Simulation summary

Calculations on the reaction MoCp2* + H* → Mo(Cp)* + CpH* on Mo(111) with harmonic transition-state theory on rev-vdW-DF2 (remark: this method missed its lab check on barriers; the saddle is only one stage's, and another may be higher; DFT didn't follow the whole path) yield a base-10 logarithm of the per-site forward rate constant in s⁻¹ at 200 °C and unit coverages of -1.8, a base-10 logarithm of the per-site forward rate constant in s⁻¹ at 300 °C and unit coverages of 0.8, a base-10 logarithm of the per-site forward rate constant in s⁻¹ at 400 °C and unit coverages of 2.6 and a log10 kb (s⁻¹ per site, unit coverages) at 300 °C of 2.0.
With harmonic transition-state theory on optB88-vdW//rev-vdW-DF2, we obtain for SiH3SiH* → SiH3* + SiH* on hex. MoSi2(10-11) (Si-term.) (remark: the same calculation in rev-vdW-DF2 missed its lab check on barriers; the surface itself rearranges; an earlier saddle may be higher) a log10 kf(200 °C) in s⁻¹ of 8.3, a log10 kf(300 °C) in s⁻¹ of 9.2 and a log10 kf(400 °C) in s⁻¹ of 9.8.